Within r²SCAN+rVV10, the band of the scissor of NH2 bonded to Si (3 modes per cell) at the reacting site after the step N-H* + Hf(NEtMe)4 → N-Hf(NEtMe)3* + HNEtMe on (0001) surface of β-Si3N4 bearing 6.0 NH2 and 6.0 NH per square nanometer (1.5 nm² cell) (remark: such values missed their lab check in r2SCAN+rVV10; the product may have lower forms) is found to have a harmonic wavenumber of the lowest mode in the band of 1534 1/cm and a ν̃_harm of the band's highest-wavenumber component of 1558 1/cm.
WO2(C2H4)Cl_ads on tungsten (110) was studied in rev-vdW-DF2 (remark: some starts fell apart, so it may be short-lived), where its net Bader charge of the adsorbate equals -2.31 e, its change in work function due to adsorption of one adsorbate per 1.14 nm² equals -0.17 eV and its upper end of the adsorbate's harmonic vibrational spectrum equals 3010 1/cm.